Computed values

Compound  Case  Theory  Remark  Result
AlN(10-10), with one NH2 on each top Al and one H on each top N  reaction N-H* + Hf(NMe2)4 → N-Hf(NMe2)3* + HNMe2 (first ligand exchange), 0.93 nm² cell  r2SCAN+rVV10  crowded by its periodic images  QTAIM (Bader) charge of the reacting H atom at the transition state 0.47 e; QTAIM (Bader) charge of the reacting Hf atom at the transition state 2.52 e
180° (100) domain wall of tetragonal PbTiO3  held at its room-temperature lattice  HSE06 on r2SCAN+rVV10 geometries  not checked against measurements; may not be converged with the cell's length  energy barrier for domain-wall motion by one step, per unit area 117.4 mJ/m²